| compound | case | theory | remark | result |
|---|---|---|---|---|
| N-on-O substitutional defect near the amorphous HfO2/amorphous InGa3Zn2O8 heterointerface | distance to interface 1 = 0.1 Å, in a-InGa3Zn2O8, nearest neighbors 2 × Hf, 1 × In | HSE | one site in one model; this method missed its lab check | isotropic N-14 hyperfine coupling constant of the atom with the largest spin density, charge state 0 22.6 MHz |
| N interstitial near the amorphous Al2O3/amorphous InGa3Zn2O8 interface | 0.7 Å into the amorphous InGa3Zn2O8 from interface 2, bonded to 1 In + 2 O at charge +3, bonded to 1 Ga + 1 O + 2 Zn at charge -1 | HSE | one site in one model; this method missed its lab check | isotropic N-14 hyperfine coupling constant of the atom with the largest spin density, charge state +1 19.1 MHz |
| N_i near the SiO2/Si3N4 interface | interface 2, 1.1 Å into a-SiO2, charge +1: bonded to 1 N + 1 Si, charge -3: bonded to 3 Si | HSE | one site in one model; this method missed its lab check | isotropic N-14 hyperfine coupling constant of the atom with the largest spin density, charge state 0 30.9 MHz |
| a Ga vacancy near the interface of Al2SiO5 on GaN(0001) | 4.1 Å into the GaN from interface 2, the N face, (000-1), of GaN against Al2SiO5, at a site bonded to 4 N | HSE | one site in one model; this method missed its lab check | isotropic N-14 hyperfine coupling constant of the atom with the largest spin density, charge state -1 19.2 MHz |